Simulation summary

Rb2Pu(PO4)2 (#147) by r²SCAN+U => energy of formation -2.80 eV per atom